Computed values

rVV10 gives monoclinic Ge3 Se2 Sn1 Te2 in Pm a lattice parameter along the a axis of 4.578 angstrom, a lattice parameter b of 4.194 angstrom and a cell length c of 11.92 angstrom.

As measured, Co (P63/mmc) has a = 2.506, c = 4.069 Å (hcp). DFT-PBEsol predicts that hcp cobalt in P6$_3$/mmc has a lattice parameter along the a axis of 2.455 angstrom and a cell length c of 3.961 angstrom.

DFT-PBEsol predicts that a S-on-P substitution (S$_\text{P}$) in trigonal molybdenum phosphide (MoP) in P3m1 (substituted fraction x = 1/18) has a lattice parameter along the a axis of 3.212 angstrom, a cell length c of 3.170 angstrom, a mean dopant-site bond length (CN = 6) of 2.434 angstrom and an atomic volume change ΔΩ/Ω$_0$ of -0.017 %.

DFT-PBEsol gives orthorhombic Pd1 Si2 Ti1 in Pmc2$_1$ a lattice parameter along the a axis of 3.728 angstrom, a lattice parameter b of 4.757 angstrom, a cell length c of 6.529 angstrom, a mass density of 6.036 g/cm3, a mean nearest-neighbour distance of 2.441 angstrom and a shortest interatomic distance of 2.434 angstrom.

DFT-r2SCAN predicts that a Cl-on-O substitution (Cl$_\text{O}$) in tetragonal magnesium chromite (MgCr$_2$O$_4$) in I4$_1$/amd (substituted fraction x = 1/16) has a lattice parameter along the a axis of 5.999 angstrom, a cell length c of 8.368 angstrom, a mean dopant-site bond length (CN = 4) of 2.367 angstrom and an atomic volume change ΔΩ/Ω$_0$ of 4.111 %.

DFT-PBEsol gives a P-on-As substitution (P$_\text{As}$) in tetragonal ordered AlAs$_{0.5}$Sb$_{0.5}$ in P$\bar{4}$m2 (substituted fraction x = 1/8) a lattice parameter along the a axis of 4.178 angstrom, a cell length c of 5.918 angstrom, a mean dopant-site bond length (CN = 4) of 2.424 angstrom and an atomic volume change ΔΩ/Ω$_0$ of -0.719 %.

DFT-PBE gives Se substituting for S (next to 2 Hf and 1 Te) in a sheet of Hf2Te3S3 (1 in 12) a lattice parameter along the a axis of 3.764 angstrom, a lattice parameter b of 5.487 angstrom, a vertical distance between the top and bottom atoms of 6.859 angstrom, a mean dopant-site bond length (CN = 3) of 2.709 angstrom and a ΔA$_{atom}$/A$_{atom}$ of 0.641 %.

PBE+D3(BJ) gives trigonal ordered In$_{0.75}$Ga$_{0.25}$S in P3m1 a lattice parameter along the a axis of 3.802 angstrom and a cell length c of 16.13 angstrom.